Compound  Case  Theory  Remark  Log10 of the prefactor of the reaction from the adsorbed state in s⁻¹ (250 °C)  Log10 of the rate constant of the reaction from the adsorbed state in s⁻¹ (250 °C)
pristine W(110)  reaction W(CO)6 → W(CO)5* + CO* at a full inhibitor layer of butanethiol (bound by BuSH → C4H9S* + ½ H2; 6.1 per nm²), less one molecule per cell,, 1.48 nm² cell, gas at 10 Pa  transition-state theory on r2SCAN+rVV10  not checked against measurements; a structure isn't fully relaxed; an upper limit; from a constrained structure, not a true saddle; the reference layer relaxed to a lower form; the top may be a constrained point on the way into the layer; the true top may be higher; with estimated vibrations  12.1  -12.3